Calculated properties

## monoclinic HfO2, complex formed by aluminum replacing hafnium and tantalum replacing hafnium, charge +1, spin 1/2, about C1 symmetry, nucleus: Hf with 7 O at 2.03 to 2.31 Å, 2.31 Å from the atom with the most spin
r2SCAN on HSE06 geometries results
remark: a lower, rearranged state exists
net unpaired spin inside the atomic Voronoi polyhedron: -0.010 electrons

## 4H-SiC [#186], technetium replacing silicon, 4H polytype, charge +1, spin 1, on the quasi-cubic site of Si, about C3v symmetry, nucleus: C with 3 Si at 1.89 to 1.91 Å and 1 Tc at 1.97 Å, 1.97 Å from the atom with the most spin, mean of 3 alike
r2SCAN on HSE06 geometries results
net unpaired spin inside the atomic Voronoi polyhedron: 0.033 electrons